DFT results

With phonons at Γ and the response to a field (r²SCAN), we obtain for tetragonal As4 Be1 Sn2 Zn1 (I-4) a static permittivity, as AMSET was given it of 14.4 and a polar phonon's effective energy of 28 meV. With r2SCAN, we obtain for the (010) surface of Ga8SiO14 (Pmc21) a work function of 5.8 eV.